When a (11-20)-oriented surface of Nb4SnC2P (P-6m2) (8.1 Å slab) is calculated with HSE, the density of states N(E) averaged over approximately E_F ± 0.2 eV is 0.451 states/eV per atom.
We ran HSE12 on a (100)-oriented surface of Hg3Zn2Te5 (Imm2) (8.9 Å slab) and found that its calculated energy gap is 1.93 eV.
When the neutral zinc vacancy (site 2 of 2) in MgHg2Zn2Te5 (Cm) (supercell size: 30 atoms, reference: pure elements) is calculated with HSE (remark: doubtful: it includes the strain energy of another functional's geometry), the E_form is 2.98 eV.
We ran optPBE-vdW on the (100) surface of Zr2Ge (I4/mmm) (7.8 Å film) and found that its density of states N(E) averaged over approximately E_F ± 0.2 eV is 1.229 states/eV per atom.